Calculated properties

Fe3C (iron carbide) (Pnma), -1.6% biaxial strain in the (001) plane by GGA-PBEsol => longest distance from Fe to its first shell of neighbours 1.963 Å, strain normal to the (001) plane 1.810 %
ScFeRh (Imma), +3% biaxial strain in the (001) plane by GGA-PBE => longest distance from Fe to its first shell of neighbours 2.542 Å, strain normal to the (001) plane -3.102 %
FeSbAs (Pmn2_1), -0.5% biaxial strain in the (001) plane by GGA-PBE => longest distance from Fe to its first shell of neighbours 2.579 Å, strain normal to the (001) plane 0.170 %
Fe2CoNi5 (Pmmm), -2.4% biaxial strain in the (100) plane by GGA-PBEsol => longest distance from Fe to its first shell of neighbours 2.476 Å, strain normal to the (100) plane 2.702 %
FeSe (iron selenide) (Cmme), +3% uniaxial strain along [010] by rev-vdW-DF2 => longest distance from Fe to its first shell of neighbours 2.667 Å, mean transverse strain -0.629 %
Fe3CoB4 (Pm), +2% uniaxial strain along [001] by r²SCAN (remark: doubtful) => longest distance from Fe to its first shell of neighbours 2.203 Å
CoFe (Amm2) by GGA-PBE => longest distance from Fe to its first shell of neighbours 2.483 Å
BaFe2S3 (Cmcm), -0.75% uniaxial strain along [100] by GGA-PBE (remark: doubtful) => longest distance from Fe to its first shell of neighbours 2.174 Å, mean transverse strain 0.218 %
LaFeO3 (lanthanum ferrite) (Pnma), +2.25% biaxial strain in the (010) plane by GGA-PBEsol => longest distance from Fe to its first shell of neighbours 1.980 Å, strain normal to the (010) plane -1.655 %
MnFePtPd (Pmmm), at 2.5 GPa by GGA-PBEsol => longest distance from Fe to its first shell of neighbours 2.702 Å, change in volume -1.256 %
FePdB2 (Amm2) by GGA-PBE => longest distance from Fe to its first shell of neighbours 2.229 Å
Fe2CoCu (P2/m), +1.2% biaxial strain in the (001) plane by GGA-PBE => longest distance from Fe to its first shell of neighbours 2.575 Å, strain normal to the (001) plane -0.690 %
Mo3Fe3AlGe (Pm), +2.4% biaxial strain in the (010) plane by GGA-PBE => longest distance from Fe to its first shell of neighbours 2.951 Å, strain normal to the (010) plane -1.626 %
FeCo2Pt (Pmm2), +2.4% uniaxial strain along [010] by GGA-PBEsol => longest distance from Fe to its first shell of neighbours 2.623 Å, mean transverse strain -0.569 %
MnFeNiO4 (Imma), -0.8% uniaxial strain along [100] by GGA-PBEsol => longest distance from Fe to its first shell of neighbours 1.897 Å, mean transverse strain 0.282 %